First-principles data

At the DD-PBE0 level, interstitial molecular H₂ in amorphous In₂O₃ (remark: a learned potential made the glass; not checked against measurements) shows a standard deviation of the lowest single-hop H₂ migration barrier over void-adjacent sites in charge state 0 of 0.33 eV. According to DFT (r2SCAN), molecular N₂ at an interstitial site in a-In-Ga-O (In:Ga atomic ratio 1:2) (remark: a learned potential made the glass; not checked against measurements; a lower hop is often missed; one hop doesn't show how mobile it is) has a standard deviation of the lowest single-hop N₂ migration barrier over void-adjacent sites in charge state 0 of 0.70 eV. According to hybrid DFT (HSE06), an interstitial O2 molecule in amorphous In-Ga-Zn oxide (In:Ga:Zn = 2:1:1) (remark: a learned potential made the glass; not checked against measurements; only 4 of 8 sites gave a value; it may sooner change its charge at most sites; a lower hop is often missed; one hop doesn't show how mobile it is; the sites that gave a value needn't be typical) has a standard deviation of the lowest single-hop O₂ migration barrier over void-adjacent sites in charge state 0 of 0.97 eV.